DFT results

AlSb in F-43m, interstitial O, charge -2 / HSE / separation between the oxygen atom and each of its 3 nearest aluminum atoms 1.85 Å / O–Al bond-stretching stiffness for each of the 3 Al atoms closest to O 7.5 eV/Å² / separation between the oxygen atom and each of its 3 nearest antimony atoms 3.07 Å / O–Sb bond-stretching stiffness for each of the 3 Sb atoms closest to O 2.3 eV/Å² / interatomic distance r(O–Al) to the 4th closest Al atom 3.26 Å / k_stretch(O–Al) for the 4th nearest Al -0.5 eV/Å²
zinc-blende AlAs in F-43m, O on As's site, charge +1, O relaxed off the site / GGA-PBEsol / oxygen–aluminum separation (3 closest Al atoms neighbouring O or its initial position) 1.93 Å / longitudinal force constant between O and each of the 3 nearest Al atoms neighboring it or its starting site 3.6 eV/Å² / distance r(O–Al) to the 4th nearest Al (counting atoms neighbouring O or its site before relaxation) 3.63 Å / O–Al bond-stretching force constant (4th closest Al atom among the neighbours of O and of its original site) -0.4 eV/Å²
sapphire (alumina) / GGA-PBEsol / separation between the oxygen atom and each of its 2 nearest aluminum atoms 1.86 Å / O–Al bond-stretching stiffness for each of the 2 Al atoms closest to O 6.4 eV/Å² / interatomic distance r(O–Al) to the 3rd through 4th closest Al atoms 1.97 Å / O–Al stretching force constant for the 3rd to 4th nearest Al atoms 1.6 eV/Å²